1. [Cd(C2O4)(OH)(H2O)3]⁻ anion in water, octahedral, singlet, ligand bound by 2 carboxyl O; ligand, in any protonation state: oxalate: ωB97M-V/SMD//B3LYP-D4 with 12 explicit outer waters summed IAO partial charge of the outer waters -0.20 e
2. reaction Al(N(CH3)2)3* → Al(N(CH3)2)2* + N(CH3)2* on Al-terminated RuAl(100) precovered with 1.9 (EtCp) per nm², lateral cell area: 1.61 nm²: RPBE//rev-vdW-DF2 (remark: the layer has a lower arrangement that the search missed; the layer rearranges into a higher form than its reference, and a lower one may exist; the search may have missed a lower arrangement of the layer) transition-state energy referenced to the vapor-phase reactant 1.53 eV, change in transition-state energy from the clean surface, with both energies relative to the gas 2.04 eV